First-principles data

Compound; Space group; System; Functional; Remark; Theoretical band gap [eV]; experiment
RuCoNiAl3; P4mm; (001) biaxial strain, ε = -2%; HSE12; -; 0.00; -
CsAgBr2; P4/mmm; -; B1WC; -; 2.41; -
YZnP; P-6m2; at the lattice parameters of YCuP; HISS; -; 0.00; -
V4CrFe; P4/mmm; (001) biaxial strain, ε = +2%; BEEF-vdW; -; 0.00; -
ZnReO3; R-3; -; evGW@r2SCAN; -; 1.38; -
SrNi2Al; R-3m; -; HSE12; -; 0.00; -
Co2AlSi; Immm; -; HSE12s; -; 0.00; -
Cs4ZnP2; R-3m; -; r2SCAN; -; 1.16; -
ZrWCoSi2; I-4m2; (110) biaxial strain, ε = -1.5%; HSE06; -; 0.00; -
GeSe2 (germanium diselenide); R-3m; -; r2SCAN+D3(BJ); doubtful: it relaxed to a cell whose proportions differ from the given one's by over 8%; 0.00; GeSe2 (amorphous): optical gap = 2.2 eV (optical absorption)
H2Pb2SOI2; Cm; -; evGW@r2SCAN; -; 3.24; -
HfZr3Cl8; R3m; -; optB88-vdW; -; 0.82; -
ZrSn2S3Se3; P3m1; uniaxial [11-20] strain of +0.75%; evGW0@r2SCAN; -; 1.44; -
HfO2 (hafnium oxide); C2/m; -; GLLB-SC; -; 7.65; HfO2 (phase not stated): band gap = 5.6 eV (approximate, gate dielectric)
TlNbO4; P2/c; -; PBEsol; -; 2.18; -
YNiRh; P-6m2; -; BEEF-vdW; -; 0.00; -
Rb2NaCaF6; Fm-3m; under 9 GPa; HSE06; doubtful: a missing or small moment may come from starting with too little spin, or none; 0.00; -
GeCl4 (germanium tetrachloride); I-42m; -; DD-r2SCANH; -; 8.34; -
EuGe2-type barium disilicide; -; (0001) biaxial strain, ε = +0.75%; WC; -; 0.00; unstrained BaSi2 (phase not stated): band gap = 1.3 eV (approximate value)
TlPN2; Fd-3m; at the lattice parameters of CsPN2; HSE06; -; 2.00; -
AuC2N3; Cmcm; (001) biaxial strain, ε = +2.4%; rev-vdW-DF2; -; 2.57; -
Mg4HfGeO8; F-43m; -; DD-r2SCANH; -; 6.83; -
Li2HgSiSe2Te2; Fmm2; -; PBEsol; -; 0.51; -
TiNb5; C2/m; -; HISS; -; 0.00; -
Pd3Zn; Pm-3m; -0.75% biaxial strain in the (001) plane; r2SCAN+rVV10; -; 0.00; -
rutile VO2; P42/mnm; +0.75% biaxial strain in the (110) plane; v2-sregTM; -; 0.00; unstrained VO2 (monoclinic M1, P21/c): band gap = 0.7 eV (approximate, insulating phase below 68 C)
Zn4SnSiO8; I-4; -; ωB97X; -; 8.56; -
Zr2HfN; P63/mmc; -; r2SCAN+D3(BJ)-ATM; -; 0.00; -
ZrIr2Pd; P4/mmm; at the lattice parameters of ZrIr2Ni; LDA; -; 0.00; -
wurtzite aluminum antimonide; P6_3mc; (0001) biaxial strain, ε = -2.25%; HSE06; -; 1.50; unstrained AlSb (phase not stated): band gap = 1.6 eV (indirect, conduction minimum near X)
SiSn; Cm; -; HSE06; doubtful; 0.25; -
HfCuAg3Zn; R3m; -; HSE06; -; 0.00; -